DFT results

With DFT (r2SCAN), we obtain for a Ti vacancy in a stack of amorphous HfO2 and amorphous SiO2 between TiN(001) electrodes with 1.7 more O per nm² (in the electrode's outer plane at interface 1 (with the amorphous HfO2), at a site bonded to 5 N + 1 O, 8.6×10¹³ per cm²) (remark: one site in one model) a shortest distance across the vacancy, N-N of 3.06 Å.